Calculated properties

Within r2SCAN ΔSCF on r2SCAN+rVV10 geometries, a surface Zn atom (bonded to 3 O, and to I of the adsorbate; 1.2 Å below the adsorbate-free surface's top heavy atom; one of 2 alike) beside reacted SiH2I2 (split into SiH2 (on O) and 2 × I (on Zn)) on hydroxylated (0001) slab of wurtzite ZnO (bridging OH: 5.6 nm⁻²) (coverage 0.92 × 10¹⁴ cm⁻²) (remark: its lab check passed, but had no case like this; the slab has an unscreened polarization field; the slab's own field lowers the top's lines by roughly 0.2 eV against the substrate's; other products may be lower) is found to have a ΔBE(Zn 2p3/2) vs. the substrate peak of 0.33 eV and an initial-state contribution to the substrate-referenced zinc 2p3/2 binding-energy shift of 0.45 eV.